Computed values

product complex of the gas-phase protolysis TaH2(NH2)Cp2 + NH3 → TaH(NH2)2Cp2 + H2, 2S+1 = 1 by ωB97X-D3(BJ) → H–H distance (bond formed in the reaction) 0.77 angstrom, MBO(H–H) for the bond made in the reaction 0.96
reactant complex of the gas-phase protolysis NbH3Cp2 + HCl → NbH2Cp2Cl + H2, 2S+1 = 1 by ωB97X-D3(BJ) → H–H distance (bond formed in the reaction) 1.56 angstrom, MBO(H–H) for the bond made in the reaction 0.09
transition state for protolytic elimination of H2 from AlH(CH3)2 + (CH3)2NNH2 to form Al(CH3N(CH3)NH)(CH3)2 in the gas phase, singlet PES by ωB97X-D3(BJ) → interatomic distance of the nascent H-H bond 1.01 angstrom, Mayer bond order of the forming H-H bond 0.48
SiH2I2 + SiH2Cl2 → SiHCl2SiHI2 + H2 silylation transition state in the gas phase, singlet PES by ωB97X-D3(BJ) → interatomic distance of the nascent H-H bond 0.99 angstrom, Mayer bond order of the forming H-H bond 0.37
reactant complex of the gas-phase protolysis TaH3Cp2 + CH3C(O)OH → TaH2(CH3C(O)O)Cp2 + H2, 2S+1 = 1 by ωB97X-D3(BJ) → H–H distance (bond formed in the reaction) 1.55 angstrom, MBO(H–H) for the bond made in the reaction 0.10
reactant-side complex in the gas-phase protolytic ligand exchange AlH(CH3)2 + (CH3)3CNH2 → Al((CH3)3CNH)(CH3)2 + H2, 2S+1 = 1 by ωB97X-D3(BJ) → H–H distance (bond formed in the reaction) 3.42 angstrom, MBO(H–H) for the bond made in the reaction 0.00
transition state of the gas-phase protolysis SiH(N(CH3)2)3 + HCl → SiCl(N(CH3)2)3 + H2, singlet PES by ωB97X-D3(BJ) → interatomic distance of the nascent H-H bond 0.83 angstrom, Mayer bond order of the forming H-H bond 0.60
transition state of the gas-phase protolysis SiH3N(CH3)2 + CH3C(O)OH → SiH2(N(CH3)2)(OC(CH3)(O)) + H2, singlet PES by ωB97X-D3(BJ) → interatomic distance of the nascent H-H bond 1.06 angstrom, Mayer bond order of the forming H-H bond 0.38
transition state of the gas-phase protolysis MoH2Cp2 + CH3CH2OH → MoH(CH3CH2O)Cp2 + H2, singlet PES by ωB97X-D3(BJ) → interatomic distance of the nascent H-H bond 0.96 angstrom, Mayer bond order of the forming H-H bond 0.58
gas-phase protonolysis TS for GeH2(OH)2 + H2O → GeH(OH)3 + H2, singlet PES by ωB97X-D3(BJ) → interatomic distance of the nascent H-H bond 1.10 angstrom, Mayer bond order of the forming H-H bond 0.43